Simulation summary

HSE06 on r2SCAN geometries gives Ti on Si's site at the 30° Shockley partial in Si (silicon) [Fd-3m, no. 227] (Burgers vector 1/6⟨112⟩, line along ⟨110⟩, glide plane (111), core structure: glide set, with its core atoms paired along the line, one defect per 15.4 Å of line) (remark: the same calculation in r2SCAN missed its lab check) a binding energy to the dislocation (positive = attractive) at a Fermi level 0.16 eV above the VBM of 0.97 eV and a binding energy to the dislocation (positive = attractive) at a Fermi level 1.11 eV above the VBM of 0.84 eV. r2SCAN on PBEsol geometries gives Zr on Cu's site at the 1/2⟨110⟩ 60° dislocation in Cu (copper) [Fm-3m, no. 225] (slip vector 1/2⟨110⟩ on (111), line sense along ⟨110⟩, one defect per 7.6 Å of dislocation length) (remark: this method missed its lab check) an E_b to the dislocation, positive if attractive of 0.56 eV. r²SCAN gives interstitial Cu at the threading mixed (a+c) dislocation in GaN (gallium nitride) [P6_3mc, no. 186] (b = 1/3⟨11-23⟩, line direction [0001], slip plane (1-100), lowest-energy core found, one defect every 10.4 Å along the line) (remark: this method missed its lab check in Si; the core shifts or is rebuilt, so it depends on the defects' spacing; may not be converged with the cell's size; the clean core glided as it trapped holes) a binding energy to the dislocation (positive = attractive) at a Fermi level 0.5 eV above the VBM of 3.79 eV and a binding energy to the dislocation (positive = attractive) at a Fermi level 1.99 eV above the VBM of 4.89 eV. PBEsol gives Ru on W's site at the 1/2⟨111⟩ screw dislocation in W (tungsten) [Im-3m, no. 229] (slip vector 1/2⟨111⟩, line sense along ⟨111⟩, one defect per 8.2 Å of dislocation length) (remark: the same calculation in r2SCAN missed its lab check) an E_b to the dislocation, positive if attractive of 0.77 eV.